{"compound": "alpha-cesium chloride", "space_group": "Pm-3m", "method": "PBE+D3", "highest phonon at Γ with LO-TO splitting [cm⁻¹]": 154, "LO phonon at Γ [cm⁻¹]": 154, "experimental value": "zone-centre LO phonon = 165 cm⁻¹ (CsCl type, infrared reflectivity oscillator fit)"}
{"compound": "sodium iodide", "space_group": "Fm-3m", "method": "r2SCAN0", "highest phonon at Γ with LO-TO splitting [cm⁻¹]": 174, "LO phonon at Γ [cm⁻¹]": 174, "experimental value": "zone-centre LO phonon = 21.8 meV (300 K)"}
{"compound": "tetragonal silver gallium sulfide", "method": "PBEsol, harmonic, on the crystal relaxed again in that", "highest phonon at Γ with LO-TO splitting [cm⁻¹]": 381}
{"compound": "rock-salt NaCl", "space_group": "Fm-3m", "method": "HSEsol", "highest phonon at Γ with LO-TO splitting [cm⁻¹]": 261, "LO phonon at Γ [cm⁻¹]": 261, "experimental value": "zone-centre LO phonon = 264 cm⁻¹ (NaCl structure, 80 K, inelastic neutron scattering)"}
{"compound": "kalininite (zinc thiochromite)", "method": "PBE0", "highest phonon at Γ with LO-TO splitting [cm⁻¹]": 408}
{"compound": "ceria (CeO2)", "method": "HSE06+D3", "highest phonon at Γ with LO-TO splitting [cm⁻¹]": 602, "LO phonon at Γ [cm⁻¹]": 602, "experimental value": "zone-centre LO phonon = 597 cm⁻¹ (fluorite)"}
{"compound": "lithium metagermanate", "space_group": "Cmc21", "method": "revPBE+D3", "highest phonon at Γ with LO-TO splitting [cm⁻¹]": 876}
{"compound": "Ta4AlC3 MAX phase", "method": "HSE06 hybrid DFT", "remark": "the same as without the splitting, since it is a metal in HSE06", "highest phonon at Γ with LO-TO splitting [cm⁻¹]": 701}